Calculations on a phosphorus interstitial defect (Pᵢ) in Mo₃Si (No. 223) (another low-energy configuration, P with 5 Mo and 2 Si neighbors and 1.22 Å from the closest Mo site of the perfect crystal, host Mo pushed off-site) with r²SCAN yield a lowest of the three local vibrational mode energies of P (host atoms fixed) of 26 meV, an energy quantum of the second-highest of the three localised phosphorus vibrations with the host held fixed of 43 meV and a highest vibrational mode energy ħω of P (host atoms fixed) of 73 meV.